Co4Ni3Ag [P2/m], neutral Ag vacancy, 32-atom cell, from the pure elements; MACE-MPA-0 (machine-learned potential); formation energy 0.0 eV
NbPd14Ag [P4/mmm], neutral Pd vacancy (site 3 of 5), 32-atom cell, from the pure elements; r²SCAN+SOC; formation energy 1.5 eV
CdHg5Se2Te4 [Cm, No. 8], neutral missing Se atom (next to 4 Hg), supercell size: 36 atoms, reference: pure elements; HSE06 (remark: doubtful: it includes the strain energy of another functional's geometry); formation energy 1.2 eV
Y2Pt3ZnGa4 [P-4m2, No. 115], neutral missing Ga atom (site 3 of 3), calculated in a cell of 30 atoms; r2SCAN; mean outward shift of the defect site's first shell of neighbours -0.442 Å; largest shift of a host atom 0.934 Å
Y4BiTe3 [I4/mmm, No. 139], (100)-oriented surface, t_film = 9.2 Å; HSE12s (remark: doubtful); density of states within about 0.2 eV of the Fermi level 0.420 states/eV per atom
NbTi2Mo2S10 [Cm], neutral S vacancy (site 4 of 10), 30-atom cell; r²SCAN+D3(BJ); density of states within about 0.4 eV of the Fermi level 0.406 states/eV per atom
YSi [Cmcm, No. 63]; HSE06; formation energy -0.9 eV per atom
USi [Pnma, No. 62], (010)-oriented surface, t_film = 3.5 Å; PBEsol; density of states within about 0.2 eV of the Fermi level 1.954 states/eV per atom; spin polarisation near the Fermi level 66.90 %
LaCuO3 [Ama2, No. 40], Hf dopant on a La site, substitution level 1/6; HSE06; computed widest gap near the Fermi level 1.042 eV; computed gap between filled and empty levels 0.667 eV; net spin moment of the cell 1 μB; largest spin moment on one atom 0.635 μB
TiAl3 [I4/mmm, No. 139]; sX-LDA; density of states within about 0.4 eV of the Fermi level 0.321 states/eV per atom
α-PbO2 [Pbcn, No. 60]; HISS; computed widest gap near the Fermi level 1.347 eV; computed gap between filled and empty levels 1.347 eV; vs experiment: PbO2 (β, P42/mnm): optical gap 1.7 eV
CaAl2Se4, (100)-oriented slab, thickness t ≈ 7 Å (ordered-cell indices), S substitution at the outermost Se sites; TASK; ionization energy 6.8 eV
CsKAc2Cl8 [Imma]; HSE06; energy of mixing from KAcCl4 and CsAcCl4 in the Fd-3m structure -0.864 meV/atom
Ba2Y2Bi2S [I4/mmm, No. 139], (100)-oriented surface, t_film = 10.3 Å; HSE12s; work function 2.6 eV
Tl2GeF6 [Fm-3m, No. 225]; PBEsol (remark: without LO-TO splitting); highest zone-center phonon 571 cm⁻¹
Y2MnSeS3 [R-3m, No. 166]; HSE06; magnetic moment 0.7 μB per atom
Hf3AlN [Cmcm], W substituting for Hf (15-fold site), 1 in 18; r²SCAN+SOC; density of states within about 0.4 eV of the Fermi level 0.429 states/eV per atom
CuIrS2 [P21/m, No. 11]; LDA (remark: doubtful); hole mass (harmonic mean over directions) 0.765 m_e
Y2BiTe [R-3m, No. 166], (11-20)-oriented surface, t_film = 4.4 Å; r²SCAN+D3(BJ)-ATM+SOC; work function 3.3 eV
ScRhNiZn [F-43m], neutral Zn-on-Sc antisite, 32-atom cell; r2SCAN; mean outward shift of the defect site's first shell of neighbours -0.091 Å; largest shift of a host atom 0.102 Å
CdAtCl [C2]; PBEsol; energy of mixing from CdAt2 and CdCl2 in the I-42d structure 5.995 meV/atom
Ir3Co5 [I-4m2, No. 119]; PBEsol+DMFT; computed band gap 0.0 eV
Sc3Ni2Ga [P4/mmm], Cu substituting for Ni, 1 in 8; LDA; density of states within about 0.4 eV of the Fermi level 0.685 states/eV per atom
L12 Fe3Ga, Be dopant on a Fe site, dopant: Be, 16.7%; r2SCAN; density of states within about 0.4 eV of the Fermi level 0.463 states/eV per atom; spin polarisation near the Fermi level -23.59 %; net spin moment of the cell 11.65 μB; largest spin moment on one atom 2.478 μB
ScAgSn [P63mc, No. 186], Sb dopant on a Sn site, substitution level 1/12; BEEF-vdW (remark: doubtful: it includes the strain energy of another functional's geometry); substitution energy -0.1 eV
In6Ga2TeSe7, neutral Te-on-Ga antisite (next to 1 In, 1 Se and 2 Te) in a sheet, supercell size: 32 atoms, reference: pure elements; SevenNet-l3i5 (machine-learned potential); formation energy 1.4 eV
Mg2HgZnS4 [P3m1, No. 156], (11-20)-oriented surface, t_film = 6.0 Å; HSE06; ionization energy 6.6 eV
Sr2Ag3Zn [Fmmm, No. 69], Hf dopant on a Sr site (next to 8 Ag and 4 Zn), substitution level 1/12; PBEsol; substitution energy 1.7 eV
MnAl [P4/mmm, No. 123], (101)-oriented surface, t_film = 8.5 Å; PBEsol; surface energy 2.0 J/m²
MgZnO2 [P4/nmm, No. 129], (100)-oriented surface, t_film = 7.5 Å; LDA; electron affinity 4.4 eV
Ti5Zn4Al [P4/mmm]; HSE06 (remark: doubtful: it includes the strain energy of another functional's geometry); formation energy -0.3 eV per atom
RuOsTe4 [P2/m, No. 10], neutral interstitial Os, supercell size: 24 atoms, reference: pure elements; BEEF-vdW (remark: doubtful: it includes the strain energy of another functional's geometry); formation energy 3.3 eV